First-principles data

With HSE06, we obtain for a neutral Al_Zn center in tetragonal Ti2ZnAl (P4/mmm) (simulation box of 32 atoms) an electronic density of states near the Fermi level (within about 0.4 eV) of 0.675 states/eV per atom.

Calculations on the (100) face of monoclinic Sn5Se5S (C2/m) (film 12.2 angstroms in thickness) with PET-MAD-S 1.6 (machine-learned potential) yield a γ_surf of 0.42 J m⁻².